With r²SCAN+U+rVV10, we obtain for CsTlCoCl6 [C2] a ΔE to next VB (same spin) of 0.02 eV.

Calculations on Zr3Co2In2 [Cmmm] with r2SCAN meta-GGA yield a shortest Co–Co distance of 2.30 Å, a NN Zr–Co separation of 2.62 Å, a NN Co–In separation of 2.78 Å and a NN Zr–In separation of 3.11 Å.

With r²SCAN + SOC, we obtain for BaSrTeSe [R3m] a r2SCAN band gap with spin-orbit coupling of 1.82 eV.

Calculations on Y2Pt3AlSi4 [P-4m2] with r2SCAN meta-GGA yield a density of states at the Fermi energy of 0.26 per eV per atom.